Crystal & Case & Method & ΔE$_f$ [eV] \\
\hline
wurtzite BrLi & neutral Li vacancy, 36-atom cell, Li-rich & PET-OMat-S (machine-learned potential) & 3.35 \\